{"compound": "YCu9Sn2", "space_group": "P4/mbm", "system": "(100) surface", "method": "r2SCAN", "E_surf [J/m2]": 1.44}
{"compound": "MgSn(BO3)2", "space_group": "R-3", "system": "(01-12) surface", "method": "r2SCAN+rVV10", "E_surf [J/m2]": 1.31}
{"compound": "cubic CdZn7Se8(3 3 1) surface", "space_group": "F-43m, No. 216", "method": "r2SCAN", "E_surf [J/m2]": 0.54}
{"compound": "tetragonal Ca4As2Se(1 0 0) surface", "space_group": "I-42d, No. 122", "method": "r2SCAN", "remark": "may be polar", "E_surf [J/m2]": 0.97}
{"compound": "tetragonal Ho2NiAl8(0 0 1) surface", "space_group": "P4/mmm, No. 123", "system": "spin-restricted", "method": "r2SCAN", "E_surf [J/m2]": 1.27}
{"compound": "orthorhombic Sc3InS(1 0 1) surface", "space_group": "Pnma, No. 62", "method": "r2SCAN+rVV10", "E_surf [J/m2]": 1.33}
{"compound": "TbMo2Al4", "space_group": "I4/mmm", "system": "(110) surface", "method": "r2SCAN", "E_surf [J/m2]": 1.80}
{"compound": "CePd2As2", "space_group": "I4/mmm", "system": "(103) surface", "method": "r2SCAN", "E_surf [J/m2]": 0.68}
{"compound": "orthorhombic LiHf2N3(0 1 0) surface", "space_group": "Cmcm, No. 63", "method": "r2SCAN", "E_surf [J/m2]": 1.42}
{"compound": "tetragonal NbW8(1 1 0) surface", "space_group": "I4/mmm, No. 139", "method": "r2SCAN", "E_surf [J/m2]": 3.36}
{"compound": "cubic InGa7As8(1 1 0) surface", "space_group": "F-43m, No. 216", "method": "r2SCAN", "E_surf [J/m2]": 0.68}
{"compound": "Co2MnAl", "space_group": "Fm-3m", "system": "(331) surface", "method": "r2SCAN", "E_surf [J/m2]": 2.55}
{"compound": "L11 PdPt", "space_group": "R-3m", "system": "(01-15) surface", "method": "r2SCAN", "E_surf [J/m2]": 1.88}
{"compound": "Mg3In", "space_group": "R-3m", "system": "(10-14) surface", "method": "r2SCAN", "E_surf [J/m2]": 0.69}
{"compound": "orthorhombic SrRh2Ga2(1 1 0) surface", "space_group": "Fddd, No. 70", "method": "r2SCAN", "E_surf [J/m2]": 1.19}
{"compound": "LaPd2Al2", "space_group": "P4/nmm", "system": "(104) surface", "method": "r2SCAN", "E_surf [J/m2]": 1.32}
{"compound": "Fe3PtN", "space_group": "Pm-3m", "system": "(211) surface", "method": "r2SCAN", "E_surf [J/m2]": 1.98}
{"compound": "orthorhombic Rh6CuIn3Ga2(1 3 2) surface", "space_group": "Cmmm, No. 65", "method": "r2SCAN", "E_surf [J/m2]": 1.56}
{"compound": "monoclinic Sc4SiTe3(1 2 1) surface", "space_group": "P2/c, No. 13", "method": "r2SCAN", "E_surf [J/m2]": 0.54}
{"compound": "orthorhombic Fe3Co3Ge2(1 0 0) surface", "space_group": "Pmmm, No. 47", "method": "r2SCAN", "E_surf [J/m2]": 2.01}
{"compound": "triclinic Ca7Zn24SnO32(0 0 1) surface", "space_group": "P1, No. 1", "method": "r2SCAN", "E_surf [J/m2]": 0.69}
{"compound": "trigonal LuCuS2(10-12) surface", "space_group": "P3m1, No. 156", "method": "r2SCAN", "E_surf [J/m2]": 0.57}
{"compound": "monoclinic Ag2HgSnTe2Se2(1 1 0) surface", "space_group": "C2, No. 5", "method": "r2SCAN+rVV10", "E_surf [J/m2]": 0.37}
{"compound": "chalcopyrite CuInS2(1 1 1) surface", "space_group": "I-42d, No. 122", "method": "r2SCAN+rVV10", "remark": "may be polar", "E_surf [J/m2]": 0.77}